{"formula": "monoclinic HfO2", "case": "substitutional tungsten on the hafnium site adjacent to a hafnium vacancy, charge -1, spin 1/2, about C1 symmetry, nucleus: O with 2 Hf at 2.11 to 2.22 Å, with the most spin", "xc": "r²SCAN on HSE06 geometries", "remark": "this charge is never the stable one; in a test radical the isotropic part was over 25% off the all-electron value", "a_iso(¹⁷O) [MHz]": -94.6, "¹⁷O dipolar hyperfine coupling T (A∥ = a_iso + 2T) [MHz]": -125}
{"formula": "α-Al2O3", "sg": "R-3c", "case": "substitutional osmium on the aluminum site, charge +1, spin 1, about C1 symmetry, nucleus: O with 3 Al at 1.90 to 2.07 Å and 1 Os at 1.98 Å, 1.98 Å from the atom with the most spin", "xc": "HSE06 hybrid DFT", "remark": "not fully relaxed", "a_iso(¹⁷O) [MHz]": -2.72, "¹⁷O dipolar hyperfine coupling T (A∥ = a_iso + 2T) [MHz]": 3.75, "N↑ − N↓ in the atom's Voronoi cell [electrons]": 0.086, "s contribution to the site's PAW-sphere spin magnetisation [electrons]": 0.001, "atomic p spin population ρp (PAW sphere) [electrons]": 0.046}
{"formula": "monoclinic ZrO2", "sg": "P21/c", "case": "Mg on Zr's site next to Y on Zr's site, charge 0, spin 1/2, about C1 symmetry, nucleus: O with 1 O at 1.32 Å, 1 Zr at 2.28 Å and 1 Y at 2.40 Å, 1.32 Å from the atom with the most spin", "xc": "HSE06 hybrid DFT", "a_iso(¹⁷O) [MHz]": -41.4, "¹⁷O dipolar hyperfine coupling T (A∥ = a_iso + 2T) [MHz]": -75.0, "N↑ − N↓ in the atom's Voronoi cell [electrons]": 0.416, "s contribution to the site's PAW-sphere spin magnetisation [electrons]": 0.008, "atomic p spin population ρp (PAW sphere) [electrons]": 0.350}